Calculated properties

| Formula | Case | Theory | Remark | Result |
|---|---|---|---|---|
| the reaction Al(dmap)I* → Al(dmap)* + I* on Al/Cu-terminated η2-CuAl(001) (axes b < c < a) | dmap: 1-dimethylamino-2-propoxide | harmonic transition-state theory on r2SCAN+rVV10//rev-vdW-DF2 | the same calculation in rev-vdW-DF2 missed its lab check on barriers; the saddle has no imaginary mode on a rigid slab; a lower minimum than the products' lies just after the saddle | base-10 logarithm of the per-site reverse rate constant in s⁻¹ at 300 °C and unit coverages 10.6 |
| *Si3H8 decomposition to *SiH3SiH2 + *SiH3 over the Si-terminated (111) facet of NiSi2 already covered by 8.7 Cl adatoms per nm² | simulation cell of 1.15 nm² in the surface plane | harmonic transition-state theory on r2SCAN+rVV10//rev-vdW-DF2 | the same calculation in rev-vdW-DF2 missed its lab check on clean surfaces' barriers; the surface itself rearranges; the layer rearranges into a higher form than its reference, and a lower one may exist; an adsorbed state may be short-lived; no saddle, and the path may rise further | base-10 logarithm of the per-site reverse rate constant in s⁻¹ at 300 °C and unit coverages 3.7 |
| reaction ScCp2* + AlH(CH3)2Cl* → ScHCp2* + Al(CH3)2Cl* on Al/Sc-terminated Al3Sc(111) | - | harmonic transition-state theory on optB88-vdW//rev-vdW-DF2 | the same calculation in rev-vdW-DF2 missed its lab check on barriers; an adsorbate's ring lies on the surface, and has nearly left its metal; the saddle is only one stage's, and another may be higher; DFT didn't follow the whole path | base-10 logarithm of the per-site reverse rate constant in s⁻¹ at 300 °C and unit coverages 3.5 |
| SiH2Cl2* → SiH2Cl* + Cl* on NiSi(111), Ni/Si termination, 1.9 OCH(CH3)CH2NMe2 per nm² precoverage | 1.54 nm² cell, dmap: 1-dimethylamino-2-propoxide | harmonic transition-state theory on optB88-vdW//rev-vdW-DF2 | the same calculation in rev-vdW-DF2 missed its lab check on clean surfaces' barriers; the layer has a lower arrangement that the search missed; the barrier may be too high, as the path starts above the reactants' lowest state; only an estimate, as no saddle converged | base-10 logarithm of the per-site reverse rate constant in s⁻¹ at 300 °C and unit coverages -4.3; log10 of the probability of reaction per impinging gas molecule at 300 °C, provided the layer does not block it -5.3 |
| the reaction Ru(CH2CHCHCH2)(PhEt)* → Ru(cyclo[C(CHCH3)CHCHCHCHCH])(CH2CHCHCH2)* + H* on Ru(10-11) | PhEt: ethylbenzene | harmonic transition-state theory on r2SCAN+rVV10//rev-vdW-DF2 | the same calculation in rev-vdW-DF2 missed its lab check on barriers; a bond is so stretched that an adsorbate may be little more than its pieces | base-10 logarithm of the per-site reverse rate constant in s⁻¹ at 300 °C and unit coverages 1.9 |
| the reaction SiI3OCH(CH3)2* → CH3CH(CH3)O* + SiI3* on Si/Ti-terminated C54-TiSi2(131) (axes a < b < c) | - | harmonic transition-state theory on r2SCAN+rVV10//rev-vdW-DF2 | the same calculation in rev-vdW-DF2 missed its lab check on barriers; it probably has a faster way to split | base-10 logarithm of the per-site reverse rate constant in s⁻¹ at 300 °C and unit coverages -1.2; log10 of the reaction probability per gas-surface collision at 300 °C 0.0 |
| the reaction cyclo[CH2CH2CH2CH2CH2]* → cyclo[CH2CH2CH2CH2CH]* + H* on Al-terminated Ni2Al3(10-11) | - | harmonic transition-state theory on RPBE//rev-vdW-DF2 | - | base-10 logarithm of the per-site reverse rate constant in s⁻¹ at 300 °C and unit coverages 1.0; log10 of the reaction probability per gas-surface collision at 300 °C -14.0 |
| BH2OC(CH3)(CHC(CH3)(O))* → BHOC(CH3)(CHC(CH3)(O))* + H* on Ir(100) | - | harmonic transition-state theory on RPBE//rev-vdW-DF2 | no saddle was found on the path | base-10 logarithm of the per-site reverse rate constant in s⁻¹ at 300 °C and unit coverages 8.4; log10 of the reaction probability per gas-surface collision at 300 °C -2.5 |
| reaction Rh(EtCp)(chd)* → Rh(EtCp)* + chd* on Rh(100) | chd: 1,3-cyclohexadiene | harmonic transition-state theory on RPBE//rev-vdW-DF2 | the path may rise further; only an estimate, as no saddle converged | base-10 logarithm of the per-site reverse rate constant in s⁻¹ at 300 °C and unit coverages -8.5; log10 of the reaction probability per gas-surface collision at 300 °C -9.0 |
| surface step NH3* + F* → NH2* + HF* on the Al-terminated (110) surface of D0_23 ZrAl3 | - | harmonic transition-state theory on r2SCAN+rVV10//rev-vdW-DF2 | the same calculation in rev-vdW-DF2 missed its lab check on barriers | base-10 logarithm of the per-site reverse rate constant in s⁻¹ at 300 °C and unit coverages 6.8 |
| the reaction Ru(acac)2(CO)2* → Ru(acac)(CO)2* + acac* on Al/Ru-terminated RuAl(110) | acac: acetylacetonate | harmonic transition-state theory on RPBE//rev-vdW-DF2 | DFT didn't follow the whole path | base-10 logarithm of the per-site reverse rate constant in s⁻¹ at 300 °C and unit coverages -4.4; log10 of the reaction probability per gas-surface collision at 300 °C -15.3 |
| reaction Si2H6* → SiH3SiH2* + H* on Si-terminated IrSi(011) (axes b < a < c) precovered with 4.4 PF3 per nm² | simulation cell of 1.57 nm² in the surface plane | harmonic transition-state theory on rev-vdW-DF2 | this method missed its lab check on clean surfaces' barriers; the surface itself rearranges; a bond is so stretched that an adsorbate may be little more than its pieces; the saddle has no imaginary mode on a rigid slab | base-10 logarithm of the per-site reverse rate constant in s⁻¹ at 300 °C and unit coverages 8.3 |
| the reaction AlH2(acac)* → AlH(acac)* + H* on Al-terminated NiAl(100) | acac: acetylacetonate | harmonic transition-state theory on rev-vdW-DF2 | this method missed its lab check on barriers | base-10 logarithm of the per-site reverse rate constant in s⁻¹ at 300 °C and unit coverages 10.5; log10 of the reaction probability per gas-surface collision at 300 °C 0.0 |
| reaction CO* → C* + O* on Al/Cu-terminated θ-CuAl2(101) | - | harmonic transition-state theory on rev-vdW-DF2 | this method missed its lab check on barriers; the surface itself rearranges | base-10 logarithm of the per-site reverse rate constant in s⁻¹ at 300 °C and unit coverages -5.2 |
| the reaction SiHCl3* → SiHCl2* + Cl* on Si-terminated PtSi(011) (axes b < a < c) precovered with 6.3 Cl per nm² | 1.58 nm² cell | harmonic transition-state theory on RPBE//rev-vdW-DF2 | the layer rearranges into a higher form than its reference, and a lower one may exist; the barrier may be too high, as the path starts above the reactants' lowest state; the surface itself rearranges | base-10 logarithm of the per-site reverse rate constant in s⁻¹ at 300 °C and unit coverages 2.9 |
| Si3H8* → SiH3SiHSiH3* + H* over Si-terminated NbSi2(10-12) in the presence of 7.8 CH3 per nm² | simulation cell of 1.53 nm² in the surface plane | harmonic transition-state theory on optB88-vdW//rev-vdW-DF2 | the same calculation in rev-vdW-DF2 missed its lab check on clean surfaces' barriers; the surface itself rearranges; the layer rearranges into a higher form than its reference, and a lower one may exist; an adsorbed state may be short-lived; the barrier may be too high, as the path starts above the reactants' lowest state; may include a further rebuilding of the surface | base-10 logarithm of the per-site reverse rate constant in s⁻¹ at 300 °C and unit coverages 5.9 |
| decomposition of SiI3CH3* to SiI2CH3* and I* on the Sc/Si-terminated (010) surface of ScSi indexed with c < a < b | - | harmonic transition-state theory on optB88-vdW//rev-vdW-DF2 | the same calculation in rev-vdW-DF2 missed its lab check on barriers; it probably has a faster way to split; an earlier saddle may be higher; a reactant or product has no intact minimum | base-10 logarithm of the per-site reverse rate constant in s⁻¹ at 300 °C and unit coverages -1.9 |
| reaction CoCp(CO)2* → Co(cyclo[CCHCHCHCH])(CO)2* + H* on Co(0001) | - | harmonic transition-state theory on rev-vdW-DF2 | this method missed its lab check on barriers; a ligand is bound by another atom than usual; an adsorbate's ring lies on the surface, and has nearly left its metal; a lower path, on which other bonds change too, may exist | base-10 logarithm of the per-site reverse rate constant in s⁻¹ at 300 °C and unit coverages 4.8 |
| CH2N(ads) → CH2(ads) + N(ads) on Ti5Si3(0001) with mixed Si/Ti termination | - | harmonic transition-state theory on RPBE//rev-vdW-DF2 | the program warned about an electronic state; an adsorbed atom has sunk below the surface | base-10 logarithm of the per-site reverse rate constant in s⁻¹ at 300 °C and unit coverages -17.9 |
| I loss from cyclo[CH(SiI2)CHCHCHCH]* to the surface, giving cyclo[CH(SiI)CHCHCHCH]* + I*, on Co/Si-terminated CoSi2(110) | - | harmonic transition-state theory on optB88-vdW//rev-vdW-DF2 | the same calculation in rev-vdW-DF2 missed its lab check on barriers; no saddle, as the path falls straight to the products | base-10 logarithm of the per-site reverse rate constant in s⁻¹ at 300 °C and unit coverages 12.3 |
| reaction Mo(PhMe)2* → Mo(PhMe)* + PhMe* on Mo(110) | - | harmonic transition-state theory on optB88-vdW//rev-vdW-DF2 | the same calculation in rev-vdW-DF2 missed its lab check on barriers; an adsorbate's ring lies on the surface, and has nearly left its metal; the path may rise further; only an estimate, as no saddle converged | base-10 logarithm of the per-site reverse rate constant in s⁻¹ at 300 °C and unit coverages -25.7 |
| Mo(NH3)I4* → Mo(NH2)I4* + H* on the Mo/N-terminated β-Mo2N(001) surface | - | harmonic transition-state theory on optB88-vdW//rev-vdW-DF2 | the same calculation in rev-vdW-DF2 missed its lab check on barriers; close to its periodic image, so may depend on the cell's size; only an estimate, as no saddle converged; a reactant or product has no intact minimum | base-10 logarithm of the per-site reverse rate constant in s⁻¹ at 300 °C and unit coverages -2.4 |
| reaction AlH2(hfac)* → AlH(hfac)* + H* on Cu(111) | hfac: hexafluoroacetylacetonate | harmonic transition-state theory on rev-vdW-DF2 | this method missed its lab check on barriers; the saddle is mainly another motion than the bond's breaking | base-10 logarithm of the per-site reverse rate constant in s⁻¹ at 300 °C and unit coverages 10.8; log10 of the reaction probability per gas-surface collision at 300 °C 0.0 |
| reaction Pt(CH3)(Cp)* → Pt(Cp)* + CH3* on Pt(111) | - | harmonic transition-state theory on optB88-vdW//rev-vdW-DF2 | the same calculation in rev-vdW-DF2 missed its lab check on barriers | base-10 logarithm of the per-site reverse rate constant in s⁻¹ at 300 °C and unit coverages 5.1 |